Calculated properties

Formula  Symmetry  Theory  Formation energy [eV per atom]
trigonal GaSnTaO6  P-31c, #163  DFT-r2SCAN  -2.33
rhombohedral Rb4Ce3InSe8  R-3m, #166  r2SCAN+rVV10  -1.74
tetragonal La5Zn3  P4/mmm, #123  DFT-r2SCAN  -0.26
V2W6Mo  P-3m1  DFT-r2SCAN  -0.07
Lu2PuO6  Immm  r2SCAN+U  -3.35
monoclinic TlP2IO8  C2/m, #12  DFT-r2SCAN  -1.47
triclinic C24H16Cu4N30  P-1, #2  r2SCAN+rVV10  0.25
cubic Ba2IrAgZn6  Fm-3m, #225  DFT-r2SCAN  -0.23
EuPtBr6  C2/c  r2SCAN+rVV10  -1.11
monoclinic V3O4F2  Pc, #7  r2SCAN+U  -2.73
monoclinic Cs3HClF  P2_1/m, #11  r2SCAN+rVV10  -1.80
rhombohedral ThNi2Zn  R-3m, #166  DFT-r2SCAN  -0.42
cubic Ba2PdPuO6  Fm-3m, #225  DFT-r2SCAN  -2.51
Sc9InAl2  P4/mmm  DFT-r2SCAN  -0.29
tetragonal SrAgPoF  P4/nmm, #129  DFT-r2SCAN  -2.02
Mn6GaAl  P4/mmm  DFT-r2SCAN  -0.14